Computed values

## MgZnHg4S5Se in Cm
r2SCAN results
formation energy: -0.57 eV/atom

## Cs3Tl2InO6 (cesium thallium indium oxide) in C2/m
PBEsol results
formation energy: -1.17 eV/atom

## Cd2Pb2SeTe3 in R3m
LDA results
formation energy: -0.25 eV/atom

## Ag-Pt-Zn compound Ag3Pt4Zn in I4/mmm
r²SCAN+D3(BJ)-ATM results
formation energy: -0.13 eV/atom

## Cu2GeSe2Te in Imm2
PBEsol results
formation energy: -0.17 eV/atom

## Ta-Mo-W compound Ta4MoW5 in P4/mmm
AM05 results
remark: doubtful: it includes the strain energy of another functional's geometry
formation energy: -0.10 eV/atom

## YGa3N4 (yttrium gallium nitride) in R3m
r2SCAN results
formation energy: -0.75 eV/atom

## V4In3 in P6/mmm
MS0 results
remark: not the ground state; doubtful
formation energy: 0.43 eV/atom

## BaSe3 in Pc
MS-PBEl results
remark: doubtful: it relaxed to a cell whose proportions differ from the given one's by over 8%
formation energy: -1.10 eV/atom

## Mg4GeSe5 in I4/m
LDA results
formation energy: -1.07 eV/atom

## NaLi3Cl4 in Imm2
r2SCAN results
formation energy: -2.03 eV/atom

## Ca-Ni-Zn compound CaNiZn in Imma
PET-OMat-S (machine-learned potential) results
formation energy: -0.23 eV/atom

## W4Nb2C3Si3 in P3m1
r²SCAN+SOC results
formation energy: -0.12 eV/atom

## La7YSe12 in C2
PBEsol results
formation energy: -1.92 eV/atom

## Tl2AsPF8 in C2
r2SCAN results
formation energy: -2.21 eV/atom

## ZrRuGa in P-62m
HSE06 results
formation energy: -0.80 eV/atom